Computed values

Compound & Case & Method & Remark & Result \\
\hline
hydroxylated alpha-phase Al$_2$O$_3$ (0001) with 15.3 × 10¹⁴ bridging OH groups per cm² & Si atom (in a molecule with no bond to the surface; bonded to O and 3 C) of intact adsorbed SiMe3(OMe), θ = 0.73 nm⁻² & r²SCAN+rVV10 & - & bond length d(Si-O) 1.67 Å; distance from Si to its nearest bonded C neighbour 1.86 Å; distance from Si to its farthest bonded C neighbor 1.87 Å; vertical position with respect to the top non-H surface atom prior to adsorption 3.6 Å \\
Si(100)-(2×1):H,OH with one of each on every dimer and all OH along the same edge of the row & surface Si atom (bonded to O and 2 Si, and to C of the adsorbate; 1.4 Å below the adsorbate-free surface's top heavy atom) beside reacted NiCp2 (inserted into a surface Si-Si bond), θ = 0.85 nm⁻² & r²SCAN+rVV10 & the surface is metastable, as it has a lower form; other products may be lower & bond length d(Si-O) 1.67 Å; silicon–silicon bond length 2.36 Å; Si–C bond length to the adsorbate 1.91 Å \\